Calculated properties

Formula  Space group  Method  Remark  Formation energy [eV per atom]
LaPd5Al4  P4/mmm  r2SCAN+SOC  -  -0.85
HgSnBi  I4mm  MACE-MPA-0 (machine-learned potential)  -  0.06
ReMn2Ga  Fm-3m  r2SCAN+rVV10  -  0.08
Fe2AgMg3  P4/mmm  HSE  doubtful  0.13
TlInAl2Po4  P4/nbm  rSCAN  doubtful: it includes the strain energy of another functional's geometry  -0.31
Tl2NaSmCl6  Fm-3m  SCAN+rVV10  -  -1.79
Ti3TaCd2C2  P3m1  PET-MAD-S 1.6 (machine-learned potential)  -  -0.61
Al6BAs7  R3m  MACE-MPA-0 (machine-learned potential)  -  -0.32